Crystal, System, Functional, Remark, ⁶⁹Ga isotropic HFC constant [MHz], ⁶⁹Ga principal HFCC (smallest in magnitude) [MHz], Principal ⁶⁹Ga HFCC (middle in magnitude) [MHz], Principal ⁶⁹Ga hyperfine coupling constant of largest magnitude [MHz]
InGaZnO4 in the amorphous state, "Ga atom (neighbours O at 1.83, 1.85, 1.86 and 1.87 Å; nearest metal Zn at 3.08 Å; 2.39 Å from the defect) at interstitial H (charge 0; as H on metal; nearest metals Zn at 1.7 Å, Ga at 2.4 Å, In at 2.7 Å, Zn at 2.8 Å and Ga at 2.9 Å)", HSE06 on r²SCAN geometries, a learned potential made the glass; the structure isn't a minimum in HSE06; this method's Ga and In couplings were 30 to 70% too small in two measured radicals; the isotropic part lacks core polarization; this form is never the stable one in HSE06, -40.1, -39.4, -39.6, -41.5
amorphous Ga-Zn-O with Ga:Zn = 5:1, "Ga atom (neighbours O at 1.82, 1.83, 1.86 and 1.88 Å; H at 2.19 Å; nearest metal Ga at 3.01 Å; 2.19 Å from the defect) at interstitial H (charge 0; as H on metal; nearest metals Zn at 1.9 Å, Ga at 1.9 Å, Ga at 2.2 Å, Ga at 2.9 Å and Zn at 2.9 Å)", HSE06 on r²SCAN geometries, a learned potential made the glass; this method's Ga and In couplings were 30 to 70% too small in two measured radicals; the isotropic part lacks core polarization; this form is never the stable one in HSE06, -60.7, -58.6, -61.2, -62.4
amorphous oxide with a metal composition of In:Ga:Zn = 1:3:2, "Ga atom (neighbours O at 1.81, 1.84 and 1.88 Å; nearest metal Zn at 2.93 Å; 1.62 Å from the defect) with the most spin in its sphere at an O vacancy (charge +1; the missing O was bonded to 1 In, 1 Ga and 2 Zn; nearest metals Ga at 1.6 Å, Zn at 1.8 Å, In at 2.6 Å, Zn at 2.8 Å and Ga at 3.4 Å)", LAK on r²SCAN geometries, not checked against measurements; a learned potential made the glass; the isotropic part lacks core polarization; this form is never the stable one in HSE06, 2149, 2072, 2075, 2302
Ga2O3 in the amorphous state, "Ga atom (neighbours O at 1.82, 1.84, 1.89 and 1.91 Å; H at 1.79 Å; nearest metal Ga at 3.05 Å; 1.79 Å from the defect) at interstitial H (charge 0; as H on metal; nearest metals Ga at 1.8 Å, Ga at 2.5 Å, Ga at 2.5 Å, Ga at 2.8 Å and Ga at 3.0 Å)", HSE06 on r²SCAN geometries, a learned potential made the glass; this method's Ga and In couplings were 30 to 70% too small in two measured radicals; the isotropic part lacks core polarization; this form is never the stable one in HSE06, -210, -176, -224, -230
amorphous In-Ga-O with In:Ga = 1:5, "Ga atom (neighbours O at 1.83, 1.83, 1.88 and 1.98 Å; nearest metal Ga at 2.81 Å; 2.06 Å from the defect) at an O vacancy (charge +1; the missing O was bonded to 1 In and 2 Ga; nearest metals Ga at 2.1 Å, In at 2.1 Å, Ga at 2.6 Å, Ga at 2.9 Å and Ga at 3.4 Å)", DFT-r2SCAN, not checked against measurements; a learned potential made the glass; it may ionize in a larger cell; this method's Ga and In couplings were 30 to 70% too small in two measured radicals; the isotropic part lacks core polarization; this form is never the stable one in HSE06, 405, 393, 395, 426
amorphous Ga-Zn-O with Ga:Zn = 1:1, "Ga atom (neighbours O at 1.82, 1.83, 1.92 and 1.92 Å; nearest metal Zn at 2.84 Å; 7.72 Å from the defect) at an O vacancy holding one H (charge 0; as H on metal; the missing O was bonded to 2 Ga and 2 Zn; nearest metals Zn at 1.9 Å, Zn at 2.0 Å, Ga at 2.4 Å, Ga at 2.4 Å and Zn at 3.1 Å)", LAK on r²SCAN geometries, not checked against measurements; a learned potential made the glass; the isotropic part lacks core polarization; this form is never the stable one in HSE06, 53.3, 51.8, 52.0, 56.3